| Formula | Symmetry | Case | Theory | Remark | Result |
|---|---|---|---|---|---|
| ZrSe3 | P21/m | +3% biaxial strain in the (001) plane | rVV10 | - | lowest optical phonon at the zone centre (negative if imaginary) 44.14 cm⁻¹ |
| AgTl₂TaO₄ | Cm, No. 8 | - | PBEsol | - | hole mass (harmonic mean over directions) 1.280 m_e |
| ZrCdGa₂ | P4/mmm, No. 123 | - | r²SCAN | - | density of states within about 0.2 eV of the Fermi level 0.280 states/eV per atom |
| strontium monotelluride | P6₃/mmc, No. 194 | P = 3 GPa | HSE06 | - | volume 35.2 Å³/atom |
| ordered MgS₀.₅Se₀.₅ | R-3m, No. 166 | ε_biax = -1% in the (0001) plane | r²SCAN | - | lattice constant a 3.730 Å; lattice constant c 18.56 Å; density 3.555 g/cm³; mean distance to the nearest neighbour 2.635 Å; shortest distance from Mg to its first shell of neighbours 2.617 Å; longest distance from Mg to its first shell of neighbours 2.687 Å |
| NbFeNiSi₂ | I-4m2, No. 119 | fixed ZrFeNiSi₂ cell | PBEsol | - | density of states within about 0.2 eV of the Fermi level 0.651 states/eV per atom |
| Bi₂S₂Se | Pnnm, No. 58 | - | r²SCAN | - | electron effective mass 0.18 m_e |
| WAg₅ | R32, No. 155 | - | PBEsol | - | volume 16.4 Å³/atom |
| BaRh2In | R-3m | - | HSE06 | - | density of states within about 0.2 eV of the Fermi level 0.592 states/eV per atom; mean Fermi velocity 4.630 10⁵ m/s |
| In₂Ga₄P₃As₃ | P3m1, No. 156 | - | PBEsol | - | shear modulus (Hill average) 38.74 GPa; Young's modulus (Hill average) 97.87 GPa; elastic constant C11 125.4 GPa; elastic constant C12 42.62 GPa; elastic constant C13 35.82 GPa; elastic constant C33 141.3 GPa |
| In4SnO8 | C2/m | -1.6% uniaxial strain along [001] | PBEsol | doubtful | static dielectric constant 11.3 |
| cesium hexafluorobromate(V) | R-3m, No. 166 | - | DD-RSH-CAM | - | calculated smallest direct gap 7.860 eV |